DFT results

r2SCAN gives Nd2Zn15Ge2 (space group R-3m) a crystal density of 7.57 g/cm³, a decomposition energy (negative if stable) of 74 meV per atom and a DOS at EF of 0.23 per eV per atom. G₀W₀@r2SCAN predicts that monoclinic Zn3SeS2 (space group Cc, no. 9) (start: r²SCAN) has a smallest vertical quasi-particle gap at the G₀W₀ level with an r²SCAN reference of 3.31 eV and a ΔEg (direct minus fundamental, G0W0 from r²SCAN) of 0.00 eV. r2SCAN predicts that monoclinic InMg2CuSe4 (space group Cm, no. 8) has a net magnetic moment μ of 0.0 μB per atom. HSE06 predicts that orthorhombic CuYS2 (space group Pnma, no. 62) has a calculated smallest valence-to-conduction band separation at the same k-point of 2.75 eV. r2SCAN+rVV10, for the best-conducting or the mean polarisation gives monoclinic RuMo3Nb6 (space group P21/m, no. 11) an energy ħω_pl of the lowest plasma resonance (highest-conductivity or mean polarisation) of 11.14 eV. r2SCAN+rVV10 predicts that rhombohedral LiPF6 (space group R-3, no. 148) has an atomic volume of 10 Å3/atom. HSE06+D3 gives TaI2Cl2 (space group Immm) an enthalpy of formation of -1.0 eV/atom. at 0 K, r2SCAN+rVV10 gives orthorhombic Sn3Ti2O10 (space group Cmm2, no. 35) a maximum rij^S of 1.94 pm/V, a maximum clamped electro-optic figure of merit n³r of 21.9 pm/V and a clamped n³r/ε in the optimal direction (ε parallel to the applied field) of 0.44 pm/V. r2SCAN predicts that cubic ordered Mg0.5Zn0.5Co2 (space group F-43m, no. 216) has a highest magnetic moment on any atom of 1.86 Bohr magnetons, a Js of 1.02 T, a Fermi-level spin polarization magnitude of 60 % and an energetic preference for ferromagnetism over the lowest-lying alternative ordering of 107 meV per magnetic atom. r2SCAN predicts that a (10-1)-oriented monoclinic Zn3PtSr3 surface (space group C2/m, no. 12) has a surface energy γ of 0.6 J/m². r2SCAN gives trigonal Nb2CdBa3O9 (space group P-3m1, no. 164) an atomic volume of 15 Å3/atom. r2SCAN+rVV10 predicts that tetragonal ZnNa2SiTe4 (space group I-42m, no. 121) has an atomic volume of 28 Å3/atom. Meep, on r2SCAN+rVV10 predicts that rhombohedral Zr2Se2S (space group R-3m, no. 166) has a wire-grid extinction ratio (ER) at λ = 365 nm of 26.2 dB and a pass-axis transmittance of the wire grid at 365 nm of 66 %. Boltzmann equation in r2SCAN gives rhombohedral ordered ZnTe0.25Se0.75 (space group R3m, no. 160) an off-diagonal fraction κOD/κL at 300 K (BTE, r2SCAN) of 1.49 %, a r2SCAN Boltzmann-transport lattice thermal conductivity anisotropy (highest/lowest direction) at 300 K of 1.26, a minimum over directions of the r2SCAN lattice thermal conductivity (LTC) at 300 K of 9.80 W/(m·K), a ⟨Γ/ω⟩ (phonon BTE, r2SCAN, 300 K) of 0.96 % and a r2SCAN BTE lattice thermal conductivity at 300 K, averaged over x, y and z of 11.50 W/(m·K). r2SCAN+rVV10 predicts that a (21-30)-oriented hexagonal InYO3 surface (space group P63cm, no. 185) has a surface energy γ of 1.4 J/m². r2SCAN gives tetragonal Zn2Pd2Ba (space group I4/mmm, no. 139) (spin-orbit: if heavy) a phonon-limited resistivity at 300 K along the most conductive direction (r2SCAN, with any spin-orbit correction) of 10.84 μΩ·cm, a maximum-to-minimum directional resistivity ratio from r2SCAN with any spin-orbit coupling correction of 2.38, a phonon contribution to the resistivity at 77 K from Ziman's formula with the r2SCAN functional and any spin-orbit coupling (SOC) correction of 2.81 μΩ·cm, a phonon-limited (1/ρ)(dρ/dT) at T = 300 K of 0.345 % per K, an electron Drude lifetime τD at T = 300 K from r2SCAN, with spin–orbit correction if any of 16.8 fs and a plasma frequency (r2SCAN, with any SOC correction) of 4.66 eV. HSE06 predicts that monoclinic ScSe2 (space group C2/m, no. 12) has a calculated smallest valence-to-conduction band separation at the same k-point of 1.70 eV. a model fitted to full electron-phonon transport (PBEsol, on bands fitted to HSE06's) gives Al2CS (space group P-3m1) (carriers: holes) an optimal orientation-averaged p-type S²σ from a model fitted to full e-ph matrix elements of 9.7 μW/(cm K²). r2SCAN+U gives gamma-Ca2SiO4 (remark: without LO-TO splitting) a top zone-centre optical mode of 935 cm^-1. r2SCAN+rVV10 predicts that orthorhombic MnRa2S3 (space group Pnma, no. 62) has an enthalpy of formation of -1.9 eV/atom. r2SCAN+rVV10 gives a (130)-oriented orthorhombic Zn2HgSe3 surface (space group Imm2, no. 44) a surface energy γ of 0.5 J/m². r2SCANh, of the electrons alone, at long wavelengths gives Ca3Ga3TaSi2O14 (space group P321) an optical birefringence of 0.061 and an index of refraction of 1.778. r2SCAN+U gives monoclinic VHfO4 (space group C2/m, no. 12) a G-modulus of 53 GPa and a Young's modulus (Y) of 143 GPa. r2SCAN+rVV10 gives orthorhombic La3SiSb (space group Pnma, no. 62) a bulk modulus B0 of 54 GPa.